DFT results

Crystal, Symmetry, System, Theory, Result
GaAl₃InCuS₈, "R3m, No. 160", -, PBEsol0, theoretical smallest direct gap 2.615 eV
GaSn₂CuO₄, "C2/m, No. 12", +1% uniaxial strain along [001], HSE06, "theoretical smallest direct gap 2.444 eV; energy relative to the unstrained cell 0.721 meV/atom; uniaxial stress, positive in tension 1.589 GPa"
ScSr₂SbO₆, "I4/m, No. 87", +0.8% biaxial strain in the (110) plane, DD-r²SCANH, theoretical smallest direct gap 6.765 eV
La₃Se₂SF₃, "R32, No. 155", -, optB86b-vdW, theoretical smallest direct gap 1.435 eV